Calculated properties

amorphous-phase InGaZnO4, In atom (bonded to 6 O; 3.47 Å from the defect) at interstitial H (charge -1; as H on metal; nearest metals Zn at 1.7 Å, In at 2.1 Å, Zn at 2.9 Å, Ga at 3.0 Å and In at 3.2 Å) / DFT-r2SCAN (remark: such values missed their lab check, which had only other elements; a learned potential made the glass; usually not the lowest form at this charge; includes a lasting rearrangement of the glass) / nuclear quadrupole interaction constant C_Q(¹¹⁵In): -125 MHz / asymmetry ηQ of the quadrupole coupling tensor: 0.31